Simulation summary

## MgCa$_{3}$C$_{6}$ [Pm, monoclinic]
r2SCAN results
enthalpy of formation: -0.22 eV per atom

## TiCrMn$_{2}$S$_{6}$ [R3, rhombohedral]
PBEsol results
remark: not the ground state
total magnetic moment per atom: 0.60 Bohr magnetons per atom

## Sn$_{6}$Pb$_{2}$Se$_{7}$S [Cm, monoclinic]
PBEsol results
enthalpy of formation: -0.46 eV per atom

## Ga3AlSb4 [Amm2]
PBEsol results
calculated band-gap energy: 0.16 eV